Computed values

[RPBE at r2SCAN's lattice] ZnO, Li–Al complex (Li_Zn–Al_Zn), charge 0, Cs symmetry, local vibrational mode: the 2nd highest of 10 (remark: its lab check passed, but had no case like this): harmonic wavenumber = 687 cm-1
[RPBE//rev-vdW-DF2] ligand detachment from adsorbed Rh(cyclo[CCHCHCHCH])(cod) to form Rh(cod)* and cyclo[CCHCHCHCH]* on Rh(100), cod: 1,5-cyclooctadiene (remark: this method puts whole depositions too far uphill; an adsorbate's ring lies on the surface, and has nearly left its metal): reaction energy (each species adsorbed separately) = 0.07 eV
[ωB97X-D3(BJ)] TiI₄ + GeH₄ → TiHI₃ + GeH₃I ligand-exchange transition state in the gas phase, on the singlet potential energy surface: magnitude of the imaginary frequency = 198 cm-1, Ti-Ge distance (additional bond between the two reactants) = 3.31 Å, Ti-Ge Mayer bond order (additional bond between the two reactants) = 0.17, total Hirshfeld charge on the first reactant's atoms = -0.05 e
[rev-vdW-DF2] atomic O adsorbed on Mo(110) precovered with 1.1 PhMe per nm², periodic surface cell of 1.75 square nanometres (remark: this method missed its lab check on clean surfaces; the clean surface's cell may differ in width): change in adsorption energy from the clean surface (positive if weaker) = -0.01 eV
[HSE06 hybrid DFT] MgO, Ti–Ga complex (Ti_Mg–Ga_Mg), charge -1, spin 1, about C2v symmetry, nucleus: O with 5 Mg at 2.03 to 2.11 Å and 1 Ti at 2.20 Å, 2.2 Å from the atom with the most spin, mean of 2 alike: principal ¹⁷O hyperfine value (smallest in size) = -0.79 MHz, principal ¹⁷O hyperfine value (middle in size) = -1.67 MHz, principal ¹⁷O hyperfine value (largest in size) = 4.39 MHz, core-polarization part of the isotropic ¹⁷O hyperfine coupling = 1.76 MHz
[CCSD(T)//ωB97X-D3(BJ)] the gas-phase addition VOCl3 + HI → V(OH)Cl3I (remark: not checked against measurements; its basis overbinds saddles with such heavy atoms, so the barrier is probably too low): activation enthalpy at 298 K (from separated reactants, singlet path) = 110.0 kJ/mol
[r2SCAN+rVV10] (0001) face of beta-Si₃N₄ carrying 6.0 NH₂ sites and 6.0 NH sites per nm², band of the antisymmetric N-H stretch of weakly hydrogen-bonded NH2 bonded to Si (7 modes per cell) at the reacting site before the step N-H* + HfI4 → N-HfI3* + HI, slab model with a cell area of 1.5 nm² (remark: such values missed their lab check in r2SCAN+rVV10): harmonic wavenumber (intensity-weighted mean) = 3600 cm-1, harmonic wavenumber with D in place of H = 2654 cm-1
[HSE06 on r2SCAN geometries] amorphous In-Ga oxide (In:Ga = 1:5), Ga atom (bonded to 5 O at 1.86 to 2.20 Å), defect-free, quenched sample 4 (remark: such values missed their lab check; a learned potential made the glass): quadrupole coupling C_Q of ⁷¹Ga = -27.9 MHz
[rev-vdW-DF2] Pt in place of one Al atom 2.9 Å below the Al-terminated NiAl(100) surface (remark: this method missed its lab check on pure metals; the clean slab may be magnetic): substitution energy (Pt taken from solid Pt, Al returned to solid Al) = 0.07 eV
[r2SCAN meta-GGA] amorphous In-Ga-Zn-O (In:Ga:Zn = 4:1:1), In atom (bonded to 5 O at 2.06 to 2.20 Å), quenched sample no. 7, free of defects (remark: such values missed their lab check, which had only other elements; a learned potential made the glass): quadrupole coupling C_Q of ¹¹⁵In = 360 MHz, field-gradient asymmetry η = 0.34
[RPBE on r2SCAN geometries] Ge atom dissolved interstitially in amorphous Zr₄₁Si₁₁N₄₈, seeded in the largest open-volume sites and relaxed, site-averaged (remark: the same calculation in r2SCAN missed its lab check; a learned potential made the glass; an estimate, as the glass settled further at some sites; single hops understate the barrier to diffusion): solution energy at the easiest hop's saddle (against bulk Ge) = 1.48 eV
[HISS] monoclinic ZrO2 (space group P21/c), La on Zr's site, net spin 2 μB at charge +1 and 1 μB at charge 0 (remark: the same atoms are lower as another defect; such values missed their lab check): vertical emission energy if radiative (electron capture at charge +1) = 3.92 eV
[rev-vdW-DF2//r2SCAN+rVV10] initially bare rutile SnO2(110), after adsorbing 9.3 H per nm², reaction H(g) → H(surface), 1.29 nm² cell (remark: not checked against measurements; a rebuilt layer, which a real surface needn't reach; sensitive to the slab's thickness): mean reaction energy (from zero up to this coverage) = -3.09 eV
[r2SCAN+rVV10] HfO₂(001) (monoclinic, aminated, 3.8 bridging NH₂ + 3.8 bridging OH per nm²), O atom (bonded to Ru; one of 3 alike) of intact adsorbed RuO4, coverage = 0.95/nm2 (remark: the surface is metastable, as it has a lower form): bond length O-Ru = 1.68 Å, height above the adsorbate-free surface's top heavy atom = 2.2 Å
[LAK on r2SCAN geometries] amorphous InZnO_x (In/Zn = 1/2), In atom (bonded to 5 O; to 6 O without the defect; 2.36 Å from the defect) at an O vacancy (charge +2; the missing O was bonded to 2 In and 2 Zn; nearest metals In at 2.4 Å, In at 2.4 Å, Zn at 2.5 Å, Zn at 2.5 Å and Zn at 2.8 Å) (remark: such values missed their lab check, which had only other elements; a learned potential made the glass; includes a lasting rearrangement of the glass): quadrupole coupling C_Q of ¹¹⁵In = -219 MHz
[harmonic transition-state theory on r2SCAN+rVV10//rev-vdW-DF2] dissociation of adsorbed NbF₅ into NbF₄* and F* on Si-terminated NbSi₂(101̄2) bearing 6.5 CH₃ per nm², periodic surface cell of 1.53 square nanometres (remark: the same calculation in rev-vdW-DF2 missed its lab check on clean surfaces' barriers; the surface itself rearranges; an adsorbed state may be short-lived; the layer rearranges into a higher form than its reference, and a lower one may exist; may include a further rebuilding of the surface; only an estimate, as no saddle converged; may be too fast, as any rise to the separated fragments isn't counted): log10 of the forward rate constant in s⁻¹ (200 °C) = -0.3, log10 of the forward rate constant in s⁻¹ (300 °C) = 1.4, log10 of the forward rate constant in s⁻¹ (400 °C) = 2.6
[r2SCAN meta-GGA] bixbyite In₂O₃ (space group Ia3̄, cubic), Cd dopant on an In site (Cd_In), 6-fold O-coordinated In site, mean distance 2.19 Å, total magnetic moment 1 μB for q = 0 and 0 μB for q = -1 (remark: the host also self-traps holes; such energies were too low in their lab check): vertical photoionization energy (hole release from charge 0) = 1.09 eV
[DFT-LDA] bilayer of HfSSe (S-Hf-Se from the bottom) in AbC AcB stacking, stacking notation starts at the bottom, capitals mark anions (remark: not checked against measurements): interlayer spacing between the facing atomic planes = 2.950 Å, electrostatic potential step (vacuum above minus below) = 4.2 mV, interlayer shear mode of rigid layers = 11.8 cm-1, interlayer breathing mode of rigid layers = 29.3 cm-1
[rev-vdW-DF2//r2SCAN+rVV10] Ge(111) surface with each topmost Ge atom bonded to one H atom, etch step (*Ge)Ge(OH)3 + HF(g) → *GeH + GeF(OH)3(g) (HF breaking the last Ge-Ge back bond; once the site has reacted with 2 H2O), lateral cell size: 1.25 nm² (remark: r2SCAN+rVV10 missed its lab check on barriers): activation barrier (from the adsorbed state) = 1.83 eV, transition-state energy (relative to the separated reactants) = 1.31 eV
[r2SCAN+rVV10] single Bi adatom on Si(100)-(2×1):Cl (1 Cl per Si dimer atom): distance to the nearest Cl atom (at the easiest hop's saddle) = 3.73 Å, height above the clean surface's outermost atom (at the easiest hop's saddle) = 3.14 Å, Bader charge (at the easiest hop's saddle) = 0.06 e, magnitude of its Hirshfeld spin moment (at the easiest hop's saddle) = 2.85 μB
[r2SCAN meta-GGA] anatase TiO2 (space group I41/amd), vanadium (V, which isn't a vacancy) on Ti's site, net spin 0 μB at charge +1 and 1 μB at charge 0 (remark: such energies were too low in their lab check): vertical photoionization energy (electron release from charge 0) = 1.46 eV
[rev-vdW-DF2] hydroxylated (11̄02) surface of α-Al₂O₃ at OH coverages of 4.1 nm⁻² (terminal) and 4.1 nm⁻² (bridging), band of the O-H stretch of hydrogen-bonded OH bonded to three Al (3 modes per cell) at the reacting site before the step O-H* + SiMe3(NMe2) → O-SiMe3* + HNMe2, slab model with a cell area of 1.2 nm²: mean length of the stretching bonds = 1.030 Å
[DD-PBE0 on HSE06 geometries] zinc-blende SiGe (space group F-43m), P on Ge's site next to Sb on Si's site, an ordered alloy, charge +1, spin 1/2, about C3v symmetry, nucleus: Ge with 4 Si at 2.39 to 2.40 Å, 8.19 Å from the atom with the most spin, mean of 3 alike (remark: the isotropic part lacks core polarization): isotropic ⁷³Ge hyperfine coupling a = -12.8 MHz, axial ⁷³Ge hyperfine coupling b (A∥ = a + 2b) = -0.53 MHz
[HSE06 hybrid DFT] V_O defect in the interface region of Al₂SiO₅ on GaN(0001), depth 3.0 Å in a-Al₂SiO₅ from interface 1 (Ga-face GaN (0001) against Al₂SiO₅), site coordinated by 1 Al and 1 Si (remark: one site in one model; this method missed its lab check): isotropic Si-29 hyperfine coupling of the atom with the most spin (charge state +1) = -1001.3 MHz
[r2SCAN+rVV10] α-cristobalite SiO₂(101) with a single-silanol density of 4.9 nm⁻², loss peak (mostly the O-H stretch of weakly hydrogen-bonded OH bonded to Si; the higher in wavenumber of 2 such) in the infrared difference spectrum (after less before, reacting groups only, field normal to the surface, 20 cm-1 line width) of the step O-H* + MoCl5 → O-MoCl4* + HCl, slab model with a cell area of 1.6 nm² (remark: not checked against measurements; the product may have lower forms): infrared intensity lost (per cell, as that of one line of the same height) = 12 km/mol
[PBEsol ΔSCF on r2SCAN+rVV10 geometries] NH₂/H-terminated GaN(101̄0) (one NH₂ on each top-layer Ga, one H on each top-layer N), O atom (in C5H7O2, which has no bond to the surface; bonded to C; accepting 3 H bonds from N; one of 2 alike) of reacted acetylacetone (enol) (split into C5H7O2 (with no bond to the surface) and H (on N)), coverage = 1.01/nm2 (remark: not checked against measurements; other products may be lower): core-level O 1s binding-energy shift (relative to O bonded to C in gaseous Hacac) = -2.34 eV
[HSE06 ΔSCF] HfO2 on Si(001), O atom (bonded to 3 Hf at 2.06 to 2.14 Å; 1.9 Å from the defect's centre; 6.9 Å into the amorphous HfO2 from the interface) at an O vacancy (charge +2; 6.6 Å into the amorphous HfO2 from the interface) in a stack (remark: atoms' shifts narrowly missed their lab check; one small model of the interface; not converged with the cell's size): core-level O 1s binding-energy shift (relative to the mean line inside the amorphous HfO2 without the defect) = 0.56 eV
[r2SCAN+rVV10 on rev-vdW-DF2 geometries] bare (0001) surface of θ-TaN ending in an Ta layer, ordered monolayer of the thiol C4H10S (R-SH → RS* + ½ H2, R = butyl), 3.84 molecules per square nanometre, with 2 in the computational cell (remark: not checked against measurements): work function of the uncoated surface = 5.24 eV
[r2SCAN meta-GGA] Ga-doped (101̄2)[12̄10] symmetric tilt GB in hcp Ru, segregation site: most compressed Ru, boundary area per solute atom = 0.69 nm² (remark: this method missed its lab check): segregation energy from a substitutional site in bulk Ru (negative if bound) = -0.64 eV
[HISS] an interstitial O2 molecule in amorphous Ga-Zn oxide (Ga:Zn = 1:5) (remark: a learned potential made the glass; not checked against measurements; it may sooner change its charge at most sites; a lower hop is often missed; one hop doesn't show how mobile it is): standard deviation over sites beside voids of the lowest single-hop barrier (charge 0, O2 moves to another place) = 0.54 eV
[r2SCAN meta-GGA] Ga₂O₃ in the amorphous phase, O atom (bonded to 3 Ga; 2.69 Å from the defect) at an O vacancy (charge +2; the missing O was bonded to 4 Ga; nearest metals Ga at 2.1 Å, Ga at 2.2 Å, Ga at 2.3 Å, Ga at 2.5 Å and Ga at 3.4 Å) (remark: not checked against measurements; a learned potential made the glass; without the cell's charged background, about 0.2 eV higher per unit of positive charge; with the core hole its sign may differ): initial-state O 1s binding-energy shift (relative to its element's mean in the defect-free film) = 0.23 eV, initial-state O 1s binding-energy shift (relative to the same atom without the defect) = 0.51 eV
[r2SCAN meta-GGA] HfO₂:La (tetragonal P42/nmc, 6.25 cat.% La, compensating V_O at 1.56% of O sites, dopants sequentially filling adjacent cation planes ⊥ polar-phase c axis), variable-cell relaxation to zero stress, Hf₃₀La₂O₆₃ supercell (remark: the same calculation in r2SCAN+rVV10 missed its lab check; the tetragonal cell is distorted, and is tetragonal only on average; linear only in small fields): mean static permittivity (at fixed strain) = 44.7, lowest principal static permittivity (at fixed strain) = 25.3, middle principal static permittivity (at fixed strain) = 29.9, highest principal static permittivity (at fixed strain) = 78.9